Computed values

[AM05] Al3Co2Ti in P4/mmm: density of states within about 0.4 eV of the Fermi level = 0.623 states/eV per atom
[r²SCAN] Ga4PdPt3Ba2 in C222, neutral platinum-on-gallium antisite (Pt_Ga) (site 2 of 3), 30 atoms/cell: density of states within about 0.4 eV of the Fermi level = 0.470 states/eV per atom